At the rev-vdW-DF2 level, the band of the bend of SiH bonded to three Si (4 modes per cell) at the reacting site before the step Si2H6(g) → SiH3* + SiH3* (at two bonded surface atoms (bare Ge and bare Ge)) on otherwise hydrogen-terminated Si(110) surface (1.3 nm² cell) (remark: not checked against measurements) shows an infrared intensity (per cell, field normal to the surface) of 2.3 km/mol.
According to DFT (PBEsol), the band of the torsion of OH bonded to Si (one mode per cell) at the reacting site before the step O-HfCl3* + N2H4 → O-HfCl2(NHNH2)* + HCl (earlier: HfCl4 binds at O-H and loses Cl as HCl) on α-cristobalite SiO2(101) surface with 4.9 single silanol groups per nm² (1.6 nm² cell) (remark: not checked against measurements; rough, from few k-points) has an infrared intensity (per cell, summed over both in-plane directions) of 110 km/mol.